Computed values

Formula & Space group & System & Theory & Remark & Result \\
\hline
RbHoS₂ & R3̄m & (112̄0) slab, slab thickness = 4.0 Å & SevenNet-l3i5 (machine-learned potential) & not the ground state & surface energy 0.4 J/m2 \\
CdGe2O5 & P-1 & Au substituting for Cd, 1 in 4 & DFT-PBEsol & - & substitution energy 3.8 eV \\
Mg2FeGa3 & Cmcm & - & mTASK & - & net magnetization 0.4 μB/atom \\
Pd₁₂AuIn₃ & P4/mmm & neutral Pd vacancy (V_Pd) (site 5 of 5), pure-element reservoirs, 32-atom supercell & BEEF-vdW & doubtful: it includes the strain energy of another functional's geometry & defect formation energy 0.8 eV \\
Ti₃Nb₂Ru₅ & P4/mmm & (101) slab, slab thickness = 6.0 Å & DFT-PBEsol & - & density of states N(E) averaged over approximately EF ± 0.2 eV 0.992 states/eV per atom \\
Cu2TeCl6 & R-3 & sheet, 1 layer & HSE06+BSE & - & binding energy of the first direct exciton 1.244 eV; lowest bright exciton energy 1.665 eV \\
Ta₂Co₃Au₂ & R3̄m & (0001) slab, slab thickness = 6.6 Å & DFT-r2SCAN & - & net magnetization 0.3 μB/atom \\
Sc₃In₃Ga₂N₈ & P2/m & neutral In vacancy (V_In) (site 2 of 2), 32 atoms per supercell & r²SCAN+D3(BJ)-ATM & doubtful: the moment doesn't fit the electron count, so bands are partly filled on this k-mesh & total magnetization of the cell 2.449 μ_B; max. atomic spin moment ms 0.305 μ_B \\
CaCo4Sn6 & I-42m & (001) surface, 9.3 Å film & PET-OMat-S (machine-learned potential) & - & surface energy 0.9 J/m2 \\
BiSbS₃ & C2/m & 2D sheet, 1-layer slab & N12-SX & - & calculated energy band gap 2.1 eV \\
WAl₅ & P6₃22 & - & rev-vdW-DF2 & - & density of states N(E) averaged over approximately EF ± 0.4 eV 0.189 states/eV per atom \\
InBiS & - & I on the S site (I_S) in a sheet, substitution level 1/12 & DFT-PBEsol & - & substitution energy 0.9 eV \\
Pb₇SSe₂Te₄ & P1 & neutral S-on-Pb antisite defect (S_Pb) (site 1 of 7), pure-element reservoirs, 28-atom supercell & DFT-PBEsol & - & defect formation energy 1.9 eV \\
TiNi₅Cu₂ & I4/mmm & (100) slab, slab thickness = 9.0 Å & v2-sregTM & - & vacuum work function 4.7 eV \\
Ga₄P₃As & P222₁ & neutral P vacancy (V_P) (site 1 of 3), pure-element reservoirs, 32-atom supercell & DFT-PBEsol & - & defect formation energy 3.2 eV \\
TiMoN & P4/nmm & (100) slab, slab thickness = 7.6 Å & MS1 & doubtful: it includes the strain energy of another functional's geometry & surface energy 2.8 J/m2 \\